Computed values

HSE06 on r²SCAN geometries predicts that an O atom (neighbours Ga at 1.81 Å (which has 4 O), Zn at 1.86 Å (3 O), Ga at 1.99 Å (3 O); 2.67 Å from the defect) at an O vacancy holding two H (charge 0; as two H on metals; the missing O was bonded to 1 Ga and 2 Zn; nearest metals Ga at 1.8 Å, Zn at 2.0 Å, Zn at 2.8 Å, In at 2.9 Å and Ga at 3.7 Å) in InGaZnO₄ in a low-density amorphous state at 4.75 g/cm³ (remark: such values missed their lab check; a learned potential made the glass) has an oxygen-17 quadrupolar coupling C_Q of 5.48 MHz and an EFG tensor asymmetry of 0.56.